First-principles data

[r²SCAN] C (Fd-3m), complex formed by interstitial H and a native C interstitial, total spin moment of 1 μB in the 0 charge state and 0 μB in the -1 charge state (remark: such values missed their lab check): spectral width of the emission at T = 0 K (e⁻ capture, initial q = 0) = 0.17 eV, free-to-bound emission linewidth at 0 K (hole capture in charge state -1) = 0.18 eV